Calculated properties

We ran r²SCAN on HSE06 geometries on O on N's site next to Y on Al's site in wurtzite AlN (P63mc) (charge 0, spin 1/2, about C1 symmetry, nucleus: N with 4 Al at 1.86 to 1.91 Å, 1.91 Å from the atom with the most spin) (remark: this charge is never the stable one; in a test radical the isotropic part was over 25% off the all-electron value) and found that its ¹⁴N Fermi contact hyperfine constant is 45.4 MHz and its ¹⁴N anisotropic hyperfine constant b (A∥ = a + 2b) is 2.64 MHz.